Simulation summary

optB88-vdW gives the (010) surface of TiPdSi2 [Pmc21] (9.5 Å film) a work function Φ of 4.77 eV.

DFT-PBEsol gives a (11-20)-oriented Ni2LaSi surface [R-3m] (4.0 Å film) a work function Φ of 3.78 eV.

DFT-PBE predicts that a (11-20)-oriented GaInLi3 surface [R3m] (11.5 Å film) has a work function Φ of 3.88 eV.

DFT-PBEsol gives a (010)-oriented NiPtGe2 surface [Pmc2_1] (12.1 Å film) a work function Φ of 4.80 eV.

DFT-PBE predicts that a (001)-oriented B31 nickel monosilicide surface (11.2 Å film) has a work function Φ of 4.44 eV. Experimentally, NiSi (Pnma) has a work function of 4.7 eV.

vdW-DF predicts that a (110)-oriented α-tungsten monoboride surface (5.5 Å film) has a work function Φ of 4.73 eV.

DFT (LDA) gives a (001)-oriented Mo2W surface [I4/mmm] (14.1 Å film) a work function Φ of 4.20 eV.

r2SCAN+rVV10 gives an atomically thin sheet of Ta2PdS4Se2 [Cm] (1 layer) (remark: doubtful) a work function Φ of 5.39 eV.

DFT-PBEsol predicts that the (001) surface of MnTe2 [Pa-3] (12.6 Å film) has a work function Φ of 4.50 eV.

PBEsol+D3(BJ) gives a (11-20)-oriented In2NSb surface [R3m] (7.8 Å film) a work function Φ of 4.21 eV.

DFT-PBEsol predicts that a (0001)-oriented slab of ordered Mg0.25Cd0.75 (about 10 Å thick, with Li for the outermost Mg) has a work function Φ of 4.06 eV.

DFT-PBEsol gives a (010)-oriented ordered W0.5Mo0.5Si2 surface [Cmmm] (11.8 Å film) a work function Φ of 4.60 eV.

DFT-PBE gives a (10-10)-oriented C14 Al2Hf surface (13.5 Å film) a work function Φ of 3.60 eV.

DFT (LDA) gives a (11-20)-oriented silicon carbide surface [R-3m] (6.1 Å film) (remark: doubtful) a work function Φ of 5.20 eV. When SiC (phase not stated) is measured, the work function is 3.5 eV (thermionic emission).

DFT-r2SCAN predicts that the (10-10) face of nickeline (nickel arsenide) [P6_3/mmc] (12.5 Å film) has a work function Φ of 5.04 eV.

DFT-PBEsol gives an atomically thin sheet of GaInSTe (remark: doubtful) a work function Φ of 4.55 eV.